DFT results

With PBEsol, we obtain for Mo3Ga2B2 in Immm (remark: doubtful: the cell and its end members may not have kept one structure) a ΔE_mix vs. Immm Mo3B4 and Immm Mo3Ga4 of 304.7 meV atom⁻¹.